β-Si3N4(0001) with 6.0 NH2 and 6.0 NH per nm², band of the wag of CH2 bonded to two C (one mode per cell) at the reacting site after the step N-H* + Si(nPr)(OMe)3 → N-Si(nPr)(OMe)2* + MeOH, 1.5 nm² cell
functional: r2SCAN+rVV10
remark: not checked against measurements; the product may have lower forms
IR intensity per cell with the field normal to the surface: 2.1 km/mol